Calculated properties

LC-ωPBE-D3(BJ)/SMD//B3LYP-D4 predicts that the Sn(CH3)(OH)2-OSn(OH)2CH3 cluster (model of a Sn-oxo resist) undergoing Sn-O bond cleavage by HF2⁻ in aqueous solution (3 addl. explicit H2O, 1 M etchant, alt. path (not lowest found), ligand association at the metal first) (remark: this method missed its lab check; the metal has fewer neighbors than in many solids, so may react far more easily than its film; the metal may hold too few waters; ωB97M-V's barriers on metals are below measured ones; forms with a further bridge, which can be much lower, were left out) has a free energy of activation ΔG_act (25 °C, max. rise from reactants or any prior minimum) of 27.7 kJ mol⁻¹.
LC-ωPBE-D3(BJ)/SMD//B3LYP-D4 gives the aqueous reaction Si(OH)3-NH2 + OH⁻ (Si–N scission, SiN_x cluster model) (associative pathway, 6 additional explicit waters, etchant concentration 1 mol/L) (remark: this method missed its lab check; ωB97M-V's Si-N barriers are far below those from measured etch rates) a free energy of activation ΔG_act (25 °C, max. rise from reactants or any prior minimum) of 46.6 kJ mol⁻¹ and a log10 of the per-bond transition state theory rate in s⁻¹ at 25 °C in 1 M etchant of 4.6.
DLPNO-CCSD(T)/CBS//B3LYP-D4 plus ωB97M-V/SMD solvation predicts that water-induced Si–O bond rupture in a low-κ organosilicate modeled as a Si(CH3)(OH)2-OSiH3 cluster in aqueous solution (no further explicit waters, etchant at 1 mol/L, an alternative to the lowest path found, direct path with no adduct) (remark: this method missed its lab check) has a free energy of activation ΔG_act (25 °C, max. rise from reactants or any prior minimum) of 159.3 kJ mol⁻¹.
r²SCAN-D4/SMD//B3LYP-D4 predicts that aqueous acid attack by H3O⁺ on cluster-modeled low-k organosilicate (Si(CH3)F2-OSiH3) with hydrolytic Si-O bond rupture (3 additional explicit waters, etchant concentration 1 mol/L, associative mechanism, alternative to the lowest-energy path located) (remark: this method missed its lab check; probably too high, as the hydronium must stay beside the bond) has a free energy of activation ΔG_act (25 °C, max. rise from reactants or any prior minimum) of 90.1 kJ mol⁻¹.
LC-ωPBE-D3(BJ)/SMD//B3LYP-D4 gives the aqueous cleavage of the Si-H bond of SiH2(NH2)-H (a cluster model of hydrogen-rich nitride or polysilazane) by water (3 further explicit waters, in pure water, associative path) (remark: this method missed its lab check; probably overstates the barrier, as another protonated group would leave first) a free energy of activation ΔG_act (25 °C, max. rise from reactants or any prior minimum) of 99.8 kJ mol⁻¹ and a log10 of the Eyring rate constant per bond (s⁻¹) in pure water at 25 °C of -4.7.
PBE0-D3(BJ)/SMD//B3LYP-D4 predicts that the aqueous cleavage of the Si-N bond of Si(OSi(OH)3)(OH)2-NHSiH3 (a cluster model of nitride with silica on it) by HO2⁻ (keeping its O-O bond) (associative pathway, 3 additional explicit waters, etchant concentration 1 mol/L) (remark: this method missed its lab check; ωB97M-V's Si-N barriers are far below those from measured etch rates) has a free energy of activation ΔG_act (25 °C, max. rise from reactants or any prior minimum) of 44.8 kJ mol⁻¹ and a log10 of the per-bond transition state theory rate in s⁻¹ at 25 °C in 1 M etchant of 4.9.
ωB97M-V/C-PCM//B3LYP-D4 predicts that the breaking of the Ti-O bond by aqueous F⁻ in titanium silicate modeled as the cluster Ti(OSiH3)2(OH)-OSiH3 (3 extra explicit H2O, [etchant] = 1 M, incoming ligand coordinates to the metal first) (remark: this method missed its lab check; the metal has fewer neighbors than in many solids, so may react far more easily than its film; the metal may hold too few waters; ωB97M-V's barriers on metals are below measured ones; forms with a further bridge, which can be much lower, were left out) has a free energy of activation ΔG_act (25 °C, max. rise from reactants or any prior minimum) of 56.6 kJ mol⁻¹ and a log10 of the per-bond transition state theory rate in s⁻¹ at 25 °C in 1 M etchant of 2.9.
LC-ωPBE-D3(BJ)/SMD//B3LYP-D4 gives F⁻-mediated splitting of InF2(H2O)-OIn(OH)2(H2O) (In2O3 model cluster) at its In–O bond under aqueous conditions (3 addl. explicit H2O, 1 M etchant, alt. path (not lowest found), ligand association at the metal first) (remark: this method missed its lab check; the metal has fewer neighbors than in many solids, so may react far more easily than its film; the metal may hold too few waters; ωB97M-V's barriers on metals are below measured ones; forms with a further bridge, which can be much lower, were left out) a free energy of activation ΔG_act (25 °C, max. rise from reactants or any prior minimum) of 58.9 kJ mol⁻¹.
LC-ωPBE-D3(BJ)/SMD//B3LYP-D4 predicts that cleavage of the In-O bond of an In(OH)2(H2O)-OZn(OH)(H2O)2 model cluster (oxide of In, Ga, Zn or Sn, e.g. IGZO, ITO) by H3PO4 in water (3 extra explicit H2O, [etchant] = 1 M, incoming ligand coordinates to the metal first) (remark: this method missed its lab check; the metal has fewer neighbors than in many solids, so may react far more easily than its film; the metal may hold too few waters; ωB97M-V's barriers on metals are below measured ones; forms with a further bridge, which can be much lower, were left out) has a free energy of activation ΔG_act (25 °C, max. rise from reactants or any prior minimum, even off-path) of 31.6 kJ mol⁻¹ and a log10 of the per-bond transition state theory rate in s⁻¹ at 25 °C in 1 M etchant of 7.3.
PBE0-D3(BJ)/SMD//B3LYP-D4 predicts that the aqueous cleavage of the Si-Si bond of Si(SiH3)(OH)2-SiH3 (a cluster model of silicon) by OH⁻ (4 further explicit waters, etchant at 1 mol/L, associative path) (remark: this method missed its lab check) has a free energy of activation ΔG_act (25 °C, max. rise from reactants or any prior minimum) of 62.0 kJ mol⁻¹ and a log10 of the per-bond transition state theory rate in s⁻¹ at 25 °C in 1 M etchant of 1.9.
ωB97M-V/SMD//B3LYP-D4 predicts that Si–Si bond rupture on H₂O attack in aqueous medium (silicon represented by the cluster Si(SiH3)F2–SiH3) (without additional explicit water molecules, etchant 1 mol L⁻¹, direct path (no adduct)) (remark: this method missed its lab check) has a free energy of activation ΔG_act (25 °C, max. rise from reactants or any prior minimum) of 137.8 kJ mol⁻¹ and a log10 of the Eyring rate constant per bond (s⁻¹) in pure water at 25 °C of -11.3.
ωB97M-V/SMD//B3LYP-D4 predicts that the aqueous oxidation of the Si-C bond of Si(OH)2F-CH3 (a cluster model of a low-k organosilicate) by HO2⁻ (3 further explicit waters, etchant at 1 mol/L, multistep oxidation) (remark: this method missed its lab check; probably too high, as this functional overestimates saddles with a long O-O bond) has a free energy of activation ΔG_act (25 °C, max. rise from reactants or any prior minimum) of 127.5 kJ mol⁻¹, a log10 of the per-bond transition state theory rate in s⁻¹ at 25 °C in 1 M etchant of -9.5 and a log10 k_Eyring (second order, per bond, k in L mol⁻¹ s⁻¹, dilute limit, 25 °C) of -6.8.
ωB97M-V/SMD//B3LYP-D4 predicts that H3PO4-mediated Si–Ge bond hydrolysis in Si(OH)3–GeH3 (SiGe cluster model) in water (associative pathway, 3 additional explicit waters, etchant concentration 1 mol/L) (remark: this method missed its lab check; ωB97M-V's barriers for Ge and SiGe are far above those from measured etch rates) has a free energy of activation ΔG_act (25 °C, max. rise from reactants or any prior minimum) of 89.7 kJ mol⁻¹, a log10 of the per-bond transition state theory rate in s⁻¹ at 25 °C in 1 M etchant of -2.9 and a log10 k_Eyring (second order, per bond, k in L mol⁻¹ s⁻¹, dilute limit, 25 °C) of -2.9.
ωB97M-V/C-PCM//B3LYP-D4 gives H2SO4-mediated Zr–O bond scission in the ZrO2 model cluster Zr(OH)3-OZr(OH)3 in water (with 3 extra waters treated explicitly, 1 mol L⁻¹ preassembled etchant, metal first coordinates the incoming group) (remark: this method missed its lab check; the metal has fewer neighbors than in many solids, so may react far more easily than its film; the metal may hold too few waters; ωB97M-V's barriers on metals are below measured ones; forms with a further bridge, which can be much lower, were left out) a free energy of activation ΔG_act (25 °C, max. rise from reactants or any prior minimum) of 68.4 kJ mol⁻¹ and a log10 of the per-bond transition state theory rate in s⁻¹ at 25 °C with 1 M preformed etchant complex of 0.8.
r²SCAN-D4/SMD//B3LYP-D4 gives the aqueous reaction Si(NH2)3-NH2 + OH⁻ (Si–N scission, SiN_x cluster model) (no added explicit waters, c(etchant) = 1 mol dm⁻³, via an associative pathway) (remark: this method missed its lab check; with so few waters the barrier may be far off; ωB97M-V's Si-N barriers are far below those from measured etch rates) a free energy of activation ΔG_act (25 °C, max. rise from reactants or any prior minimum) of 72.3 kJ mol⁻¹ and a log10 of the per-bond transition state theory rate in s⁻¹ at 25 °C in 1 M etchant of 0.1.
ωB97M-V/SMD//B3LYP-D4 gives aqueous HF2⁻ etching of the Si-O bond of Si(CH3)2-O in the ring cluster Si(CH3)2O(SiH2O)2 (model of a low-k organosilicate dielectric) (associative pathway, 3 additional explicit waters, etchant concentration 1 mol/L) (remark: this method missed its lab check) a free energy of activation ΔG_act (25 °C, max. rise from reactants or any prior minimum) of 87.0 kJ mol⁻¹, a log10 of the per-bond transition state theory rate in s⁻¹ at 25 °C in 1 M etchant of -2.5 and a log10 k_Eyring (second order, per bond, k in L mol⁻¹ s⁻¹, dilute limit, 25 °C) of -2.5.